{"compound": "unsupported (011) nanosheet comprising 7 cationic layers of antipolar Pbca-ZrO2", "system": "indexing cell: 10.1 × 5.3 × 5.1 Å, adsorbates: none", "method": "one-shot HSE06 on r²SCAN+rVV10 orbitals and geometries", "remark": "this method missed its lab check; the k-mesh can miss a band edge", "ionisation energy from the bulk band edge (mean of both faces) [eV]": 7.61}
{"compound": "unsupported (100) nanosheet comprising 8 cationic layers of t-Hf0.5Zr0.5O2 (P42/nmc)", "system": "indexed with a = 3.6 Å, b = 3.6 Å, c = 5.2 Å, alternating Hf/Zr planes, (2×1) surface cell, unpassivated", "method": "one-shot HSE06 on r²SCAN+rVV10 orbitals and geometries", "remark": "this method missed its lab check; it may have no barrier to the lower form; only metastable; the k-mesh can miss a band edge", "ionization energy from the bulk VBM at the surface with the higher vacuum level [eV]": 9.21, "bulk-based ionization potential (IP) of the surface with lower E_vac [eV]": 7.71}
{"compound": "a free-standing (100) film of 6 cation layers cut from antipolar orthorhombic (Pbca) HfO2", "system": "indexed on a 10.0 × 5.2 × 5.0 Å cell, with 2 × (O replaced by 2 F) on each face per 26 Å² cell", "method": "HSE06 on r²SCAN+rVV10 geometries", "remark": "not checked against measurements; the k-mesh can miss a band edge", "mean ionization potential (IP) of the top and bottom surfaces [eV]": 8.37, "E_ea averaged over the two sides [eV]": 2.56, "theoretical band gap (counting any surface states) [eV]": 5.8}